Computed values

Compound; Space group; Case; Functional; Remark; Result
In4Ga2N3As3; P3m1; -; WC; -; density of states N(E) averaged over approximately E_F ± 0.4 eV 0.142 states/eV per atom
Co₄PtNi₅; C2/m, No. 12; -; r²SCAN; -; "density of states N(E) averaged over approximately E_F ± 0.2 eV 0.851 states/eV per atom; DOS spin polarization near E_F -68.69 %; maximum local spin moment 1.969 Bohr magnetons"
Ag2TeS; Cmc21; -; optPBE-vdW; -; formation energy from the elements -0.04 eV per atom
TiNiCo₂; P4/mmm, No. 123; pressure: 5 GPa; WC; -; "density of states N(E) averaged over approximately E_F ± 0.2 eV 1.057 states/eV per atom; mean carrier speed at the Fermi energy 2.309 10⁵ m/s; DOS spin polarization near E_F -25.89 %; maximum local spin moment 0.736 Bohr magnetons"
C₁₄H₁₄I₆Sn; Cc, No. 9; -; SG4; doubtful; harmonic mean of the directional hole effective masses 1.021 m₀
Ni₂CuIn₅; Imm2, No. 44; pressure: 8 GPa; N12; -; density of states N(E) averaged over approximately E_F ± 0.2 eV 0.395 states/eV per atom
NaAgTa₂N₄; P1, No. 1; -; r²SCAN; -; V/N 15.2 A^3/atom
ZnAu₂Ga; P6₃/mmc, No. 194; pressure: 10 GPa; HSE; -; density of states N(E) averaged over approximately E_F ± 0.2 eV 0.153 states/eV per atom
CoPt₂Pd₃; R32, No. 155; -; OFR2; -; net magnetic moment μ 0.65 μB/atom
FeCoSi; P6₃/mmc, No. 194; -; LDA; -; "density of states N(E) averaged over approximately E_F ± 0.2 eV 1.188 states/eV per atom; DOS spin polarization near E_F -41.52 %; maximum local spin moment 1.778 Bohr magnetons"
Fe2AuPdNi4; P4/mmm; -; GGA-PBEsol; -; K_0 208 GPa
TiVMn₂S₈; P1̄, No. 2; ordered, space group P1̄, 33% unlike pairs; MACE-MPA-0 (machine-learned potential); doubtful: it includes the strain energy of another functional's geometry; energy per atom referenced to the P1̄-ordered phase with 67% unlike pairs -10.55 meV per atom
Ta₃C; Cmcm, No. 63; -; r²SCAN; -; "reflectance at 589 nm 55.15 %; index of refraction n for 193 nm light 2.341"
TiNbC; P3m1; P3m1 order with 25% unlike pairs; GGA-PBEsol; -; formation energy from the elements -0.60 eV per atom
CrCu2ZnN; P4/mmm; -4.5% biaxial strain in the (001) plane; HSE; -; calculated band-gap energy 0.00 eV
Li2NaTaSe2S2; Fmm2; -; evGW@r2SCAN; -; calculated direct gap E_g,dir 4.957 eV